| Crystal | Space group | Method | Remark | Result |
|---|---|---|---|---|
| Cd2Zn2SeS3 | Fmm2 | DFT-PBEsol | - | hole effective mass mh* harmonically averaged over directions 0.275 m_0; G_VRH 23.24 GPa; E_VRH 62.44 GPa; ω_max(Γ) of the simulation cell 305.8 1/cm; ΔH_mix relative to CdZnS2 (P-4m2) and CdZnSe2 (P-4m2) 3.961 meV/atom |
| NaLi3C2O6 | C2/m | DFT-PBEsol | doubtful | hole effective mass mh* harmonically averaged over directions 3.740 m_0 |